(001)-oriented monoclinic HfO2 after surface hydroxylation (7.6 × 10¹⁴ OH/cm² in bridging sites), surface O atom (bonded to 2 Hf, and to Ta of the adsorbate; 0.2 Å below the adsorbate-free surface's top heavy atom) beside the adsorbed product of the step O-H* + Ta(NMe2)5 → O-Ta(NMe2)4* + HNMe2, coverage 0.95 × 10¹⁴ cm⁻² by r²SCAN on r²SCAN+rVV10 geometries (remark: the product may have lower forms) => ground-state QTAIM charge of O -1.28 e, Bader charge on core-ionised O, counting the hole's positive charge -0.79 e